[SevenNet-0 (machine-learned potential)] Sc2InN3 in P-3m1: energy of formation = -1.21 eV/atom
[r²SCAN] monoclinic TiZr2Hf3N6 (100) in C2/m, #12, film thickness 14.2 Å: density of states within about 0.2 eV of the Fermi level = 0.440 states/eV per atom
[PBEsol] wurtzite magnesium oxide (10-10) in P63mc, #186, film thickness 11.4 Å: ionization energy = 5.47 eV; vs experiment: MgO (Fm-3m): ionisation energy = 9.1 eV (UPS)
[PET-OMat-S+D3(BJ) (machine-learned potential)] monoclinic ZrHfS4 in C2/m, #12, atomically thin sheet, N = 2 layers: cleavage energy = 0.43 J/m2
[MACE-MPA-0 (machine-learned potential)] orthorhombic Al2BaSi2 (010) in Pnma, #62, film thickness 4.3 Å: surface energy = 0.76 J/m2
[PBEsol] tetragonal Al3Ru2 in I4/mmm, #139, Zn-on-Al substitution (next to 9 Al and 5 Ru), site fraction 1/15: lattice constant a = 3.068 Å, lattice constant c = 14.27 Å, mean distance from the doped site to its 14 nearest neighbours = 2.763 Å, change in volume per atom = -0.185 %
[PBEsol] LiCl in Immm, neutral Cl vacancy, under +1.6% of biaxial strain in the (110) plane, 32-atom cell: net spin moment of the cell = 1 μB, largest spin moment on one atom = 0.015 μB
[LDA] tetragonal Ga2InP3 in I-4m2, #119, neutral vacant In site, relative to the pure elements, supercell of 30 atoms (remark: doubtful: it includes the strain energy of another functional's geometry): defect formation energy = 3.89 eV
[PBEsol] trigonal AlGa2PAs2 (11-20) in P3m1, #156, film thickness 6.0 Å: surface energy = 0.82 J/m2
[PBE] Al4As3PO16 in I-4: calculated band gap = 4.46 eV
[MACE-MPA-0 (machine-learned potential)] EuGe2 in P6/mmm, (11-20) surface, 8.8 Å film: surface energy = 0.49 J/m2
[BLYP] orthorhombic NiCo2Si6 (100) in Immm, #71, film thickness 5.7 Å: density of states within about 0.2 eV of the Fermi level = 0.499 states/eV per atom
[PBE] gallium selenide, neutral Se on the Ga site in a sheet, 64-atom host supercell: height between the outermost atoms = 5.454 Å, mean outward shift of the defect site's first shell of neighbours = 0.239 Å, largest shift of a host atom = 0.577 Å
[PBEsol] VFe2Al in Fm-3m, Mn substituting for Fe, 1 in 16: density of states within about 0.4 eV of the Fermi level = 0.364 states/eV per atom
[SevenNet-0 (machine-learned potential)] trigonal In3AlC2O2 in P3m1, #156: bulk modulus = 118 GPa
[PBEsol] rhombohedral zinc silicon nitride (11-20) in R3m, #160, film thickness 6.1 Å: surface energy = 1.29 J/m2
[PBE0@PBE] orthorhombic AlGa4P5 (100) in Imm2, #44, film thickness 5.8 Å: calculated band gap = 1.80 eV
[revTPSS] orthorhombic AlGa3InY3N8 in C222, #21 (remark: doubtful: it includes the strain energy of another functional's geometry): energy of mixing from Y3In4AlN8 and Y3Ga4AlN8 in the C222 structure = -1.194 meV/atom
[PBE] FeCoNi2B2 in Fmm2, (110) surface, 3.6 Å film: net moment = 0.70 μB/atom
[PBEsol] monoclinic NiPtGeSi (010) in P21/m, #11, film thickness 5.4 Å: density of states within about 0.2 eV of the Fermi level = 0.580 states/eV per atom
[HSE06@PBE] trigonal potassium hexafluorogermanate (10-10) in P-3m1, #164, film thickness 19.5 Å: ionization energy = 9.22 eV
[WC] monoclinic Ni2Fe3 (001) in C2/m, #12, film thickness 16.5 Å (remark: doubtful: it includes the strain energy of another functional's geometry): surface energy = 2.91 J/m2
[rVV10] trigonal NbTa3S8 in P-3m1, #164, atomically thin sheet, N = 3 layers: cleavage energy = 0.48 J/m2
[PBEsol] Ge3Sn in P3m1, (11-20) surface, 6.2 Å film, hydrogen-capped: electron affinity = 3.23 eV
[AM05] Nb3Au in Pm-3n, Li substituting for Au, 1 in 8 (remark: doubtful: it includes the strain energy of another functional's geometry): substitution energy = 1.88 eV
[r²SCAN] orthorhombic CrTi2N3 (001) in Immm, #71, film thickness 8.8 Å (remark: doubtful: it includes the strain energy of another functional's geometry): surface energy = 2.75 J/m2
[WC] orthorhombic Ni2CoSi3Ge3 in Imm2, #44 (remark: doubtful: it includes the strain energy of another functional's geometry): energy of mixing from CoNi2Si6 and CoNi2Ge6 in the Immm structure = 43.69 meV/atom
[LDA] InGaSe2 in P3m1, sheet, 4 layers (remark: doubtful): electron affinity = 5.13 eV
[r²SCAN] trigonal Zr2HfN3 in P-3m1, #164: lattice constant a = 3.223 Å, lattice constant c = 15.86 Å
[PBE+D3(BJ)] cubic Ag3Al in Pm-3m, #221, neutral vacant Ag site, 32-atom host supercell: density of states within about 0.4 eV of the Fermi level = 0.329 states/eV per atom
[MACE-MPA-0+D3(BJ) (machine-learned potential)] hexagonal tungsten disilicide, neutral vacant Si site, W-rich environment, 27 atoms per supercell: defect formation energy = 1.01 eV
[PBEsol] delafossite CoPtO2, neutral vacant Co site, relative to the pure elements, supercell of 28 atoms (remark: doubtful): defect formation energy = 2.47 eV